* monoclinic Tl3BiPo [P2_1/m]: r2SCAN+rVV10 ε2^inter(3 eV) 19, ε2^inter(5 eV) 4.4
* tetragonal Ca2Pd4GaSb3 [P-4m2]: DFT-r2SCAN ε2^inter(3 eV) 6.0, ε2^inter(5 eV) 6.4
* tetragonal BaMg2AuIn [I4mm]: DFT-r2SCAN ε2^inter(3 eV) 4.4, ε2^inter(5 eV) 4.1
* Ni5Ge3 [Cmmm]: DFT-r2SCAN ε2^inter(3 eV) 10, ε2^inter(5 eV) 14